Computed values

DFT (r2SCAN) predicts that Ba2LaZn6 [P6/mmm] has a states at the Fermi level per eV per atom of its element (Ba 5d) of 1.50, a states at the Fermi level per eV per atom of its element (La 5d) of 2.37, a states at the Fermi level per eV per atom of its element (La 4f) of 0.19 and a states at the Fermi level per eV per atom of its element (Zn 3d) of 0.008. DFT (r2SCAN) predicts that LaCuAu4In2 [R-3m] has a states at the Fermi level per eV per atom of its element (La 5d) of 0.61, a states at the Fermi level per eV per atom of its element (La 4f) of 0.084, a states at the Fermi level per eV per atom of its element (Cu 3d) of 0.095, a states at the Fermi level per eV per atom of its element (Au 5d) of 0.077, a states at the Fermi level per eV per atom of its element (In 5s) of 0.087 and a states at the Fermi level per eV per atom of its element (In 5p) of 0.48. DFT (r2SCAN) gives HfSnS2 [R-3m] a states at the Fermi level per eV per atom of its element (Hf 5d) of 0.90, a states at the Fermi level per eV per atom of its element (Sn 5s) of 0.069, a states at the Fermi level per eV per atom of its element (Sn 5p) of 0.56 and a states at the Fermi level per eV per atom of its element (S 3p) of 0.10. DFT (r2SCAN) predicts that Sr4AlSi3 [Pmm2] has a states at the Fermi level per eV per atom of its element (Sr 4d) of 0.26, a states at the Fermi level per eV per atom of its element (Al 3p) of 0.49 and a states at the Fermi level per eV per atom of its element (Si 3p) of 0.12.